Calculated properties

At the HSE06 hybrid DFT level, FrKCl$_2$ (space group #166) shows an E$_{form}$ of -2.03 eV/atom. According to LAK, CaPdO3 (space group P63mc) (remark: doubtful: it includes the strain energy of another functional's geometry) has an E$_{form}$ of -1.55 eV/atom. According to DFT-LDA, MgHgZnS$_3$ (space group #25) (remark: doubtful: it includes the strain energy of another functional's geometry) has an E$_{form}$ of -0.86 eV/atom. According to HSE06 hybrid DFT, Cs$_3$RbAu$_2$P$_2$ (space group #6) has an E$_{form}$ of -0.48 eV/atom. According to DFT (PBEsol), MgCu$_2$SnSe$_4$ (space group #82) has an E$_{form}$ of -0.49 eV/atom. According to rev-vdW-DF2, MoAs$_2$ (space group #227) has an E$_{form}$ of 0.82 eV/atom. According to DFT (PBEsol), CaMgSi$_2$P$_4$ (space group #82) has an E$_{form}$ of -0.52 eV/atom. According to HSE06 hybrid DFT, Ti$_2$As (space group #139) has an E$_{form}$ of -0.96 eV/atom. At the SevenNet-0 (machine-learned potential) level, InZrF5 (space group Imm2) (remark: doubtful) shows an E$_{form}$ of -3.08 eV/atom. At the DFT (PBEsol) level, SbCrO$_3$ (space group #161) shows an E$_{form}$ of -1.56 eV/atom. At the r2SCAN meta-GGA level, Mg$_3$Au$_2$Zn (space group #123) shows an E$_{form}$ of -0.44 eV/atom. At the PET-OMAD-S (machine-learned potential) level, Ag2TiS3 (space group Cc) shows an E$_{form}$ of -0.64 eV/atom. At the DFT (PBEsol) level, ScAgSn (space group #187) shows an E$_{form}$ of -0.49 eV/atom. According to HSE06 hybrid DFT, V$_2$CN (space group #156) has an E$_{form}$ of -0.79 eV/atom. According to r2SCAN meta-GGA, Sr$_3$OSe$_2$ (space group #164) has an E$_{form}$ of -2.44 eV/atom. At the r2SCAN meta-GGA level, Lu$_2$Ru$_3$Pt (space group #166) shows an E$_{form}$ of -0.61 eV/atom. According to SevenNet-0 (machine-learned potential), Cd$_6$HfO$_8$ (space group #225) has an E$_{form}$ of -1.51 eV/atom. According to r2SCAN+rVV10, CaGa2Sb2O7 (space group R32) has an E$_{form}$ of -2.03 eV/atom. According to r2SCAN meta-GGA, Sc$_3$HfZr$_2$Ni$_6$ (space group #12) has an E$_{form}$ of -0.42 eV/atom. According to DFT-LDA, TiCuPt (space group #194) has an E$_{form}$ of -0.55 eV/atom. According to HSE06 hybrid DFT, SrNb$_2$O$_6$ (space group #12) has an E$_{form}$ of -3.03 eV/atom. At the DFT (PBEsol) level, LaNbO$_4$ (space group #125) shows an E$_{form}$ of -3.19 eV/atom. According to HSE06 hybrid DFT, Sc$_2$GaAl$_3$ (space group #166) (remark: doubtful: it includes the strain energy of another functional's geometry) has an E$_{form}$ of -0.56 eV/atom. According to r2SCAN meta-GGA, Mg$_2$La$_2$Ag$_3$AuIn$_2$ (space group #5) has an E$_{form}$ of -0.43 eV/atom. At the DFT (PBEsol) level, Al$_4$NP$_3$ (space group #160) shows an E$_{form}$ of -0.56 eV/atom. According to r2SCAN+rVV10, NaAgGa$_2$S$_4$ (space group #82) has an E$_{form}$ of -0.92 eV/atom. At the SevenNet-l3i5+D3(BJ) (machine-learned potential) level, CsRbLiSb (space group #11) (remark: doubtful: it relaxed to a cell whose proportions differ from the given one's by over 8%) shows an E$_{form}$ of -0.45 eV/atom. According to r2SCAN meta-GGA, ScNiGe (space group #186) has an E$_{form}$ of -0.81 eV/atom. According to vdW-DF, TiAuZn$_2$ (space group #216) has an E$_{form}$ of -0.27 eV/atom. According to SCAN, Ni3PdIn8 (space group Pm-3m) (remark: doubtful: it includes the strain energy of another functional's geometry) has an E$_{form}$ of -0.26 eV/atom. According to RPA@r2SCAN, YInSSe (space group R3m) (remark: doubtful: it includes the strain energy of another functional's geometry) has an E$_{form}$ of -1.59 eV/atom. At the HSE06 hybrid DFT level, Sn$_2$SeS$_3$ (space group #166) shows an E$_{form}$ of -0.41 eV/atom.